{"compound": "BaAl2HfO6", "space_group": "R32", "method": "GGA-PBEsol", "remark": "doubtful", "avg. NN distance at the Hf site (3 neighbors) [angstrom]": 2.046}